1. NiSi2 (space group Fm-3m), Re migration by the interstitial mechanism: DFT (r2SCAN) (remark: not checked against measurements) migration energy for three-dimensional diffusion 4.94 eV, highest saddle-point energy along the Re diffusion path relative to bulk Re 6.07 eV